{"formula": "Nb2S5", "sg": "Pmmn", "xc": "DFT-LDA", "cell volume per atom [Å3/atom]": 24.5}
{"formula": "delafossite CoO2Pd", "case": "uniaxial strain ε = -1.2% along [11-20]", "xc": "DFT (PBE)", "cell volume per atom [Å3/atom]": 10.5}